Calculated properties

| formula | space group | system | functional | remark | calculated Kane energy of the transition across the least direct gap [eV] |
|---|---|---|---|---|---|
| KTl3Cr2V2Cl10F2 | P1, no. 1 | gap: HSE06, wavelength: 589, thickness: 500 | r²SCAN | - | 0.00 |
| Mg3VS4 | P-3m1, no. 164 | gap: HSE06, wavelength: 589, thickness: 500 | r²SCAN+rVV10 | - | 0.16 |
| NaLiCa2Mn2V4(PO4)6 | P1 | gap: HSE06, wavelength: 589, thickness: 500 | r²SCAN+U | - | 0.01 |
| Ca12Ti11H2O33 | P1 | gap: HSE06, wavelength: 589, thickness: 500 | r²SCAN+U | - | 0.01 |
| Zn2NiO4 | P4122, no. 91 | gap: HSE06, wavelength: 589, thickness: 500 | r²SCAN | - | 0.30 |
| Li3Ca2PN4 | P21, no. 4 | gap: HSE06, wavelength: 589, thickness: 500 | r²SCAN | - | 1.23 |
| Dy3InSe6 | Pnnm, no. 58 | gap: HSE06, wavelength: 589, thickness: 500 | r²SCAN | 4f levels left out | 0.00 |
| Y23AgAl8O48 | P1, no. 1 | gap: HSE06, wavelength: 589, thickness: 500 | r²SCAN | - | 0.03 |
| Sr2SbAs3O12 | P-31m, no. 162 | gap: HSE06, wavelength: 589, thickness: 500 | r²SCAN | - | 0.00 |
| CuAlF6 | R-3, no. 148 | gap: HSE06, wavelength: 589, thickness: 500 | r²SCAN+rVV10 | - | 0.00 |
| MgZn2O3 | Cmc21, no. 36 | gap: HSE06, wavelength: 589, thickness: 500 | r²SCAN | - | 5.22 |
| NdZnAsO | R-3m, no. 166 | gap: HSE06, wavelength: 589, thickness: 500 | r²SCAN | 4f levels left out | 0.00 |